Simulation summary

At the LDA level, Sc2SeTe2 [R3m] (remark: without LO-TO splitting) shows a top optical phonon of 262 cm-1. According to PBEsol, Ga2AlAs3 [P3m1] (under uniaxial strain of -1% in the [11-20] direction) (remark: without LO-TO splitting) has a top optical phonon of 365 cm-1. At the PET-OMat-S (machine-learned potential) level, Sn3Si [P3m1] (remark: without LO-TO splitting) shows a top optical phonon of 310 cm-1. According to PBE, cubic BaCl2 [Fm-3m] (-0.75% uniaxial strain along [001]) (remark: without LO-TO splitting) has a top optical phonon of 157 cm-1. According to SevenNet-l3i5 (machine-learned potential), Pb2HfTiO6 [P4mm] (remark: without LO-TO splitting) has a top optical phonon of 739 cm-1. At the PBE level, TiAl2 [Cmmm] (under uniaxial strain of +0.75% in the [001] direction) (remark: without LO-TO splitting) shows a top optical phonon of 345 cm-1. At the PET-MAD-S 1.6 (machine-learned potential) level, NaNbO3 [R3m] (remark: without LO-TO splitting) shows a top optical phonon of 615 cm-1. At the rVV10 level, CdSnBr4 [P4/nmm] (remark: without LO-TO splitting) shows a top optical phonon of 176 cm-1. At the MACE-MPA-0+D3(BJ) (machine-learned potential) level, Mg2PBr [P-6m2] (remark: without LO-TO splitting) shows a top optical phonon of 301 cm-1. According to MACE-MPA-0 (machine-learned potential), ScLuO3 [P3m1] (remark: without LO-TO splitting) has a top optical phonon of 519 cm-1. At the PBEsol level, Cd3SSeTe [P3m1] (under biaxial strain of +3% in the (0001) plane) (remark: without LO-TO splitting) shows a top optical phonon of 261 cm-1. According to PET-OMat-S (machine-learned potential), TiSi [Cmmm] (+1.5% biaxial strain in the (001) plane) (remark: without LO-TO splitting) has a top optical phonon of 365 cm-1. At the SevenNet-l3i5 (machine-learned potential) level, Ta2Cr2TiC5 [I4/mmm] (remark: without LO-TO splitting) shows a top optical phonon of 715 cm-1. According to PET-MAD-S 1.6 (machine-learned potential), In2BNAs2 [P3m1] (remark: without LO-TO splitting) has a top optical phonon of 953 cm-1. At the MACE-MPA-0+D3(BJ) (machine-learned potential) level, Hf3Zr2S10 [P-3m1] (remark: without LO-TO splitting) shows a top optical phonon of 331 cm-1. According to GFN1-xTB (tight binding), Ti5SnC6 [C2/m] (remark: without LO-TO splitting) has a top optical phonon of 688 cm-1.